| formula | system | theory | remark | ¹¹⁵In quadrupolar coupling constant C_Q [MHz] |
|---|---|---|---|---|
| amorphous InGaZnO4 generated with a cooling rate of 270 K/ps | In atom (bonded to 6 O; to 5 O without the defect; 3.00 Å from the defect) at interstitial H (charge -1; as a hydroxyl; nearest metals In at 2.5 Å, In at 2.5 Å, In at 2.8 Å, Zn at 2.8 Å and In at 3.0 Å) | HSE06 on r2SCAN geometries | such values missed their lab check, which had only other elements; a learned potential made the glass; metals trap two of the electrons, and in HSE06 such forms are almost never as stable as charge +1 | 194 |